When Fd-3m Si(111) on Cmcm InVO4(010) is calculated with r²SCAN+rVV10, the minimum atom–atom distance between film and substrate is 1.69 Å.
We ran r²SCAN+rVV10 on a Ti₂CCl₂ contact to 1L-ZrNCl and found that its work of separation without relaxation is 0.244 J/m², its interfacial spacing is 3.288 Å, its WF of the contact is 4.448 eV and its ΔE_vac on adding the sheet is 0.334 eV.
When the Al₀.₀₆₂₅Ga₀.₉₃₇₅As₀.₁₂₅Sb₀.₈₇₅/GaSb heterojunction on a (001) GaSb substrate is calculated with HSE06 with spin–orbit coupling, the E_c(second layer) - E_c(first layer) is 0.123 eV, the E_v(first layer) - E_v(second layer) is -0.042 eV, the computed band gap of the first layer is 0.508 eV and the computed band gap of the second layer is 0.589 eV.
When the Na interstitial at the interface between the Ge layer and the underlying Si₀.₂₅Ge₀.₇₅(001) (1.59×10¹⁴/cm²) is calculated with HSE (remark: the alloy is an ordered stand-in), the interstitial energy in the Si₀.₂₅Ge₀.₇₅ interior with respect to the main interface site is -0.02 eV, the energy change on moving from the main interface site to an interstitial site in the interface is 0.00 eV and the interstitial site energy in the bulk-like region of Ge, referenced to the main interfacial site is 0.03 eV.
When cubic Xe(111) on orthorhombic Ca₃SiO(110) is calculated with r²SCAN+rVV10, the work of separation is 0.11 J/m², the minimum atom–atom distance between film and substrate is 3.69 Å and the interface dipole Δ is -0.62 eV.
When Ca3Ru on amorphous HfO2 is calculated with r²SCAN (remark: a learned potential made the glass; this method failed a lab check: effective work function on HfO₂), the effective gate work function φ_m,eff is 3.289 eV.
We ran r²SCAN+rVV10 on rhombohedral perovskite PrAlO₃(011̄2) on t-HfO₂(100) and found that its minimum atom–atom distance between film and substrate is 1.98 Å.
We ran r²SCAN+rVV10 on tetragonal CdSnAs₂(110) on half-Heusler ZrCoBi(110) and found that its work of separation is 2.09 J/m², its minimum atom–atom distance between film and substrate is 2.32 Å and its interface dipole Δ is 0.59 eV.
We ran r²SCAN+rVV10 with HSE06 band edges on hexagonal MoSe₂(0001) grown on cubic Ge(100) and found that its E_v(film) - E_v(substrate) is -0.95 eV and its E_c(film) - E_c(substrate) is -0.22 eV.
We ran r²SCAN+rVV10 on monoclinic Ga₂O₃(100) on tetragonal ZnSnAs₂(100) and found that its work of separation is 0.49 J/m², its minimum atom–atom distance between film and substrate is 2.13 Å and its interface dipole Δ is 0.34 eV.
When I4/m CsAgO(110) on P-3m1 PtS2(0001) is calculated with r²SCAN+rVV10 with HSE06 band edges, the E_v(film) - E_v(substrate) is 0.21 eV and the E_c(film) - E_c(substrate) is 1.74 eV.
We ran r²SCAN+rVV10 with HSE06 band edges on P4/mbm Hf3Si2(110) on I-4 ZnGa2S4(100) (remark: this method failed a lab check: a barrier's change between two metals on one substrate) and found that its n-SBH is 1.03 eV and its p-SBH is 2.54 eV.
We ran r²SCAN with HSE06 band edges on Tb on InGaP2(001) (remark: this method failed a lab check: a barrier's change between two contacts on one III–V crystal; this method failed a lab check: a barrier's change between two nitrides or other such compounds on Si or Ge; 4f levels left out) and found that its n-SBH is 0.70 eV and its p-SBH is 1.04 eV.
We ran r²SCAN with HSE06 band edges on an Os₃Ta electrode on ZrO₂ (remark: a learned potential made the glass; doubtful) and found that its p-SBH is 3.643 eV.
When the In-for-Al or In-for-Ga substitution at the heterointerface of AlN on (0001)-oriented GaN (2.85×10¹⁴/cm²) is calculated with r²SCAN, the substitutional impurity energy on the gallium site in the bulk region of GaN, referenced to the principal interface site is 0.13 eV, the energy to move the impurity from the main interface site to the Ga site in the fifth GaN atomic layer is 0.13 eV, the energy on the Ga site in the third GaN atomic layer relative to the main interface site is 0.12 eV, the energy with respect to the main interfacial site when replacing gallium in the first atomic layer of GaN is 0.14 eV, the energy at the Al site in the second atomic layer of AlN relative to the main interface site is 0.00 eV and the substitutional impurity energy on the aluminum site in the bulk region of AlN, referenced to the principal interface site is 0.00 eV.
When a Mg₂Cu contact on In₂AsP(001) is calculated with r²SCAN with HSE06 band edges (remark: this method failed its lab check), the n-SBH is -0.34 eV and the p-SBH is 1.09 eV.
We ran r²SCAN+rVV10 on cubic TiN(100) on cubic AlSb(110) and found that its minimum atom–atom distance between film and substrate is 1.98 Å and its interface dipole Δ is -1.68 eV.
We ran HSE06 with spin–orbit coupling on Al0.0625Ga0.9375As0.5625Sb0.4375/Al0.3125Ga0.6875As0.25Sb0.75 on InP(001) and found that its E_c(second layer) - E_c(first layer) is 0.469 eV, its E_v(first layer) - E_v(second layer) is -0.162 eV, its computed band gap of the first layer is 0.764 eV and its computed band gap of the second layer is 1.070 eV.
When cubic LaMg₂(111) on monoclinic V₂O₅(001) is calculated with r²SCAN+rVV10 with HSE06 band edges (remark: this method failed a lab check: a barrier's change between two metals on one substrate), the n-SBH is 0.24 eV and the p-SBH is 2.59 eV.
We ran r²SCAN+rVV10 on Pt3Sn(111) on ZnO(11−20) (wurtzite structure) (remark: this method failed a lab check: a work of adhesion's change between two substrates) and found that its work of separation is 1.62 J/m², its work of adhesion (limited to the metal's work of cohesion) is 1.62 J/m² and its angle of contact is 93 deg.
We ran r²SCAN with HSE06's opening on SiO₂(amorphous)/HfO₂(largely crystalline) with a layer of 75% Eu–25% Ga mixed oxide (remark: a learned potential made the glass; 4f levels left out) and found that its computed slab energy gap (E_c − E_v) is 4.919 eV.
When the CdₓMg₁₋ₓSe (x = 0.375)/MgS heterojunction on a (001) Hg₀.₂₅Zn₀.₇₅Se substrate is calculated with HSE06 with spin–orbit coupling, the E_c(second layer) - E_c(first layer) is 0.753 eV, the E_v(first layer) - E_v(second layer) is 1.118 eV, the computed band gap of the first layer is 2.510 eV and the computed band gap of the second layer is 4.382 eV.
We ran r²SCAN+rVV10 with HSE06 band edges on F-43m InP(110) on F-43m CdSe(110) (remark: this method missed its lab check) and found that its E_c(film) - E_c(substrate) is 0.35 eV.
We ran r²SCAN+rVV10 on Al(111) on top of Sr-terminated SrVO₃(001) (remark: this method failed its lab check) and found that its work of separation is 1.06 J/m², its work of adhesion (limited to the metal's work of cohesion) is 1.06 J/m² and its angle of contact is 88 deg.
When delafossite PtCoO₂(011̄2) on antiferroelectric PbZrO₃(001) is calculated with r²SCAN+rVV10 (remark: this method failed a lab check: work of separation), the work of separation is 1.98 J/m².
When Ti3Pt on N-terminated diamond(001) is calculated with r²SCAN, the areal energy density of the interface is 1.53 J/m².
When β-Al0.75Ga1.25O3/β-Ga2O3 on β-AlGaO3(010) is calculated with a dielectric-dependent hybrid with spin–orbit coupling, the E_c(second layer) - E_c(first layer) is -0.820 eV, the computed band gap of the first layer is 6.045 eV and the computed band gap of the second layer is 5.234 eV.
We ran dielectric-dependent PBE0 on Zn₀.₆Ti₀.₄O₁.₄/GaN (remark: a learned potential made the glass) and found that its computed E_g,ins is 4.797 eV.
We ran r²SCAN+rVV10 on AlB2-type ThNi₂(101̄1) on rhombohedral CaSnF₆(011̄2) (remark: this method failed a lab check: work of separation) and found that its work of separation is 2.64 J/m².
When tetragonal MgF₂(100) on CaF2-type NiSi₂(110) is calculated with r²SCAN+rVV10 (remark: this method missed its lab check), the out-of-plane high-frequency dielectric constant of the film is 1.96.
We ran r²SCAN+rVV10 on tetragonal MoSi₂(110) on orthorhombic BaCu₂S₂(001) and found that its minimum atom–atom distance between film and substrate is 2.22 Å and its interface dipole Δ is -0.69 eV.
We ran r²SCAN+rVV10 on tetragonal MoO₂(100) on β-SiB₃(010) and found that its minimum atom–atom distance between film and substrate is 1.48 Å and its interface dipole Δ is 0.77 eV.